[EAM (force field)] tetragonal NiAgCu₂ in I4̄m2, tetragonal: lowest zone-center optical phonon frequency (negative if imaginary) = 126.5 cm^-1
[DFT (r2SCAN)] orthorhombic aluminium niobate in Pbcn, orthorhombic, (010) facet, 5.6 Å slab: electron affinity = 3.41 eV